- PtPdCo₂Si₂ (space group P4mm): r2SCAN states at the Fermi level per eV per atom of its element (Co 3d) 1.35, states at the Fermi level per eV per atom of its element (Pd 4d) 0.26, states at the Fermi level per eV per atom of its element (Pt 5d) 0.29, states at the Fermi level per eV per atom of its element (Si 3p) 0.14
- PdCuAu2 (space group P4/mmm): r2SCAN states at the Fermi level per eV per atom of its element (Pd 4d) 0.21, states at the Fermi level per eV per atom of its element (Cu 3d) 0.15, states at the Fermi level per eV per atom of its element (Au 5d) 0.098